Crystal; System; Theory; Remark; Result
Zn substituting for Ru at the Σ5 (310)[001] symmetric tilt grain boundary in CsCl-type RuAl; substituting for Ru 1.7 Å from the boundary plane, one solute atom per 0.84 nm²; DFT (r2SCAN); not checked against measurements; segregation energy relative to a substitutional site in bulk RuAl (negative = favorable segregation) 0.38 eV
P substituting for Al at the metastable form of the coincidence interface of RuAl(110) with O-terminated α-quartz SiO2(0001); substituting on the most open Al site, one solute atom per 1.26 nm², matched at 10:6 surface cells, rotated by 0°, SiO2 strained by 1.1% and -1%; DFT (r2SCAN); "not checked against measurements; an idealized interface, with no sites tried inside the SiO2; the partner has distorted; the clean interface may be only metastable; may not be fully relaxed; the host has moments that may be an artifact; the interface was relaxed in a higher electronic state"; segregation energy relative to a substitutional site in bulk RuAl (negative = favorable segregation) -0.06 eV
substitutional Cl on Al sites at the RuAl(110)/TiN(111) interface (N-terminated TiN); substituting on the most open Al site, one solute atom per 1.64 nm², matched at 13:21 surface cells, rotated by 11.3°, TiN strained by 1.7% and -1.2%; DFT (r2SCAN); "not checked against measurements; an idealized interface, with no sites tried inside the TiN"; segregation energy relative to a substitutional site in bulk RuAl (negative = favorable segregation) -0.36 eV
Cl substituting for Ru at the RuAl(110)/Ta-terminated WC-type TaN(0001) coincidence interface; substitutional on Ru (3.8 Å from the interface plane, one solute per 1.51 nm²), 6:10 commensurate cells, misorientation 24.7°, TaN strains 1.6% and -0.5%; DFT (r2SCAN); "not checked against measurements; an idealized interface, with no sites tried inside the TaN"; segregation energy relative to a substitutional site in bulk RuAl (negative = favorable segregation) -0.16 eV
P substituting for Al at the coincidence interface of RuAl(110) with Si-terminated 3C-SiC(111); one solute atom per 1.64 nm², matched at 13:20 surface cells, rotated by 16.1°, SiC strained by 0.8% and -1.3%; RPBE; "not checked against measurements; an idealized interface, with no sites tried inside the SiC"; segregation energy at the most stable site, relative to a substitutional site in bulk RuAl (negative = favorable segregation) -0.47 eV